Calculated properties

Crystal  Symmetry  System  Method  Remark  Result
SiHCl$_2$ on the Si-terminated CoSi$_2$(111) surface bearing 1.3 N,N′-diisopropylacetamidinate ligands per nm²  -  1.49 nm² cell, iPr-amd: N,N'-diisopropylacetamidinate  rev-vdW-DF2  this method missed its lab check on clean surfaces; the clean surface's cell may differ in width  change in adsorption energy from the clean surface (positive if weaker) -0.10 eV
amorphous In-Ga oxide (In:Ga = 2:1)  -  In atom (bonded to 6 O; 2.98 Å from the defect) at interstitial H (charge +1; as a hydroxyl; nearest metals In at 2.4 Å, In at 2.4 Å, In at 2.7 Å, Ga at 2.7 Å and Ga at 2.9 Å)  r2SCAN  not checked against measurements; a learned potential made the glass; without the cell's charged background, about 0.2 eV higher per unit of positive charge; with the core hole its sign may differ  initial-state In 1s binding-energy shift (relative to its element's mean in the defect-free film) -0.35 eV; initial-state In 1s binding-energy shift (relative to the same atom without the defect) 0.07 eV
ruthenium (Ru)  P6$_3$/mmc  atomic bromine adsorbed on the (0001) surface, (01$\bar{1}$9) vicinal, no reconstruction, step B (close-packed, triangular microfacet), alternating A/B steps, average terrace width 10.5 Å, Br* in a mid-terrace fcc hollow, CN = 3 (terrace Ru), 1 Br/8.1 Å of step  PBEsol  converged only to about 0.04 eV  change in the work function from the clean surface's -0.09 eV
hexagonal lanthana  P$\bar{3}$m1  Co-for-La substitution, charge +2, spin 3, about Cs symmetry, nucleus: Co with 4 O at 1.79 to 1.84 Å, part of the defect and with the most spin  DD-PBE0 on HSE06 geometries  not checked against measurements; a lower, rearranged state exists  quadrupole coupling eQVzz/h of ⁵⁹Co 67.3 MHz